Calculated properties

[r2SCAN] amorphous In-Ga oxide (In:Ga = 1:2), Ga atom (neighbours O at 1.82, 1.89 and 1.89 Å; H at 1.58 Å; nearest metal In at 2.87 Å; 1.58 Å from the defect) at an O vacancy holding one H (charge 0; as H on metal; the missing O was bonded to 1 In and 2 Ga; nearest metals Ga at 1.8 Å, Ga at 1.9 Å, In at 2.5 Å, In at 3.3 Å and Ga at 3.4 Å) (remark: not checked against measurements; a learned potential made the glass; this method's Ga and In couplings were 30 to 70% too small in two measured radicals; the isotropic part lacks core polarization; this form is never the stable one in HSE06): isotropic ⁶⁹Ga hyperfine coupling = 657 MHz, principal ⁶⁹Ga hyperfine value (smallest in size) = 633 MHz, principal ⁶⁹Ga hyperfine value (middle in size) = 634 MHz, principal ⁶⁹Ga hyperfine value (largest in size) = 703 MHz
[r²SCAN on r²SCAN+rVV10 geometries] bare Pd(111), intact adsorbed EtOH, coverage 0.95 per nm²: work function with the adsorbate = 4.56 eV
[r2SCAN] a-In–Ga–Zn–O with cation ratio In:Ga:Zn = 4:1:1, Ga atom (bonded to 4 O; 2.87 Å from the defect) at interstitial H (charge -1; as a hydroxyl; nearest metals In at 2.6 Å, In at 2.7 Å, In at 2.7 Å, In at 2.7 Å and In at 2.7 Å) (remark: such values missed their lab check; a learned potential made the glass; the structure isn't a minimum in HSE06; it may ionize in a larger cell; metals trap two of the electrons, and in HSE06 such forms are almost never as stable as charge +1): quadrupole coupling C_Q of ⁷¹Ga = 8.9 MHz, field-gradient asymmetry η = 0.88
[HSE06] baddeleyite (ZrO2), V_O-Y_Zr pair, ground-state structure at each charge state q (remark: not checked against measurements): change in formation energy at a hydrostatic volume change of -1.5% (charge +1, Fermi level at the valence band top) = 83 meV, change in formation energy at a hydrostatic volume change of +1.5% (charge +1, Fermi level at the valence band top) = -95 meV, change in formation energy at -2% biaxial strain in the (001) plane (charge +1, Fermi level at the valence band top) = 4 meV, change in formation energy at +2% biaxial strain in the (001) plane (charge +1, Fermi level at the valence band top) = -126 meV, change in formation energy at -1% strain under uniaxial stress along [100] (charge +1, Fermi level at the valence band top) = 1 meV, change in formation energy at +1% strain under uniaxial stress along [100] (charge +1, Fermi level at the valence band top) = -6 meV
[RPBE//rev-vdW-DF2] Ni(dmap)2 adsorbed on Al/Ni-terminated NiAl(110) precovered with 7.3 CH3 per nm², 1.64 nm² cell, dmap: 1-dimethylamino-2-propoxide (remark: the same calculation in rev-vdW-DF2 missed its lab check on clean surfaces): adsorption energy (negative if bound) = 0.37 eV
[r²SCAN on HSE06 geometries] HfSiO4 in I41/amd, #141, Fe_Hf defect, charge 0, spin 3, about C1 symmetry, nucleus: O with 1 Si at 1.67 Å and 1 Hf at 2.14 Å, 2.8 Å from the atom with the most spin (remark: the ground state is unsure): quadrupole coupling eQVzz/h of ¹⁷O = -9.75 MHz, net spin on the atom (in its Voronoi cell) = 0.608 electrons
[DD-RSH-CAM] InAl3As4 in P-43m, Li on Al's site, an ordered alloy (remark: may be too deep; not converged with the cell's size): zero phonon line (electron capture at charge -1) = 1.57 eV, relaxation energy (electron capture at charge -1) = 0.30 eV, mean phonon energy (electron capture at charge -1) = 30 meV, lower bound on the Huang Rhys factor (electron capture at charge -1) = 10.0, classical barrier to nonradiative capture (electron capture at charge -1) = 1.33 eV, emission peak if radiative (electron capture at charge -1) = 1.27 eV
[transition-state theory on HSE06-D3(BJ)//r²SCAN+rVV10] SiO2(101) surface (α-cristobalite) bearing 4.9 OH/nm² as single silanols, reaction O-Ru(C5H5)* + O3 → O-Ru(C5H5O3)* (oxidant's insertion; following O-H* + RuCp2 → O-Ru(C5H5)* + CpH; the grafted Ru is bonded to one O and one OH of the surface), 1.63 nm² simulation cell (remark: not checked against measurements; a barrierless path may exist; a spin crossing wasn't calculated; its electronic state is in doubt; one determinant describes ozone poorly): log10 of the rate of crossing the barrier in s⁻¹ (from the gas at 1 Torr, per free site, 200 °C) = 1.7, log10 of the rate of crossing the barrier in s⁻¹ (from the gas at 1 Torr, per free site, 300 °C) = 1.7, log10 of the rate of crossing the barrier in s⁻¹ (from the gas at 1 Torr, per free site, 400 °C) = 1.8
[r²SCAN+rVV10] amorphous Na2Si2O5, reaction Na-O + NH3 → Na-NH2 + H-O of one molecule with one Na-O bond, at the bond with the lowest transition state found (remark: barely checked against measurements; a learned potential made the glass; probably about 0.2 eV too low, to judge by coupled cluster on molecules; the search is unsure in glasses with a metal): activation barrier (from the molecule's lowest state beside the bond) = 0.98 eV
[HSE06] HfO2 on the In-terminated InAs(001) surface, O atom (bonded to 1 Si at 1.68 Å and 2 Hf at 2.15 to 2.40 Å; bonded to the added Si; 1.3 Å into the amorphous HfO2 from the interface) at an In dangling bond (backed by two As and one O) with Si in place of the In (charge +1; spin moment 1 μB; 0.1 Å into the InAs from the interface) in a stack (remark: one small model of the interface): intrinsic-atomic-orbital (IAO) charge of O (ground state) = -0.88 e
[transition-state theory on r²SCAN+rVV10] TeO2 in the amorphous state, reaction Te-O + NH3 → Te-NH2 + H-O of one molecule with one Te-O bond, for one 2.12 Å Te–O bond selected for low product energy, attacked Te coordinated by 4 O, leaving O by 2 Te, Te–O–Te angle 141° (remark: not checked against measurements; a learned potential made the glass; other bonds change too; may be several orders of magnitude too high; the highest of 2 saddles; rough, as the saddle's unstable mode wasn't resolved; no tunnelling or back reaction): log10 of the rate constant in s⁻¹ (once the molecule is beside the bond, 25 °C) = 11.9, log10 of the rate per bond in s⁻¹ (in equilibrium with the gas at 1 bar, 25 °C) = -18.3
[PBE0-D3(BJ)//ωB97X-D3(BJ)] gaseous Cu(MeCp)2, name: bis(methylcyclopentadienyl)copper (remark: not checked against measurements): vertical ionization energy = 6.84 eV, vertical electron affinity = 1.45 eV, adiabatic electron affinity = 1.89 eV